Calculated properties

Calculations on Al₄Au₂LaGe [No. 129] with DFT (r2SCAN) yield a La-site Vzz of 9.65 ×10²¹ V/m², an EFG asymmetry parameter η at the La site of 0.00, a La quadrupolar coupling constant CQ (absolute value) of 48.1 MHz, a highest La NQR frequency of 10.3 MHz, an Al-site Vzz of 1.86 ×10²¹ V/m² and an EFG asymmetry parameter η at the Al site of 0.49.
With DFT (r2SCAN), we obtain for AlZnAsSe [No. 160] a Se-site Vzz of 2.62 ×10²¹ V/m² and an EFG asymmetry parameter η at the Se site of 0.00.
Calculations on Bi₂AgSe₄ [No. 12] with r2SCAN+rVV10 yield an Ag-site Vzz of 4.04 ×10²¹ V/m², an EFG asymmetry parameter η at the Ag site of 0.46, a Bi-site Vzz of 7.14 ×10²¹ V/m², an EFG asymmetry parameter η at the Bi site of 0.28, a Bi quadrupolar coupling constant CQ (absolute value) of 72.8 MHz and a highest Bi NQR frequency of 12.1 MHz.
Calculations on AlPt₂Y [No. 194] with DFT (r2SCAN) yield an Y-site Vzz of -4.99 ×10²¹ V/m², an EFG asymmetry parameter η at the Y site of 0.00, an Al-site Vzz of 2.92 ×10²¹ V/m², an EFG asymmetry parameter η at the Al site of 0.00, an Al quadrupolar coupling constant CQ (absolute value) of 10.4 MHz and a highest Al NQR frequency of 3.11 MHz.